La4Ir2Ag in R-3m; r2SCAN+rVV10; 4d-projected electron count per Ag site in the occupied bands 9.8; occupied Ag 4d band centre relative to E_F -5.26 eV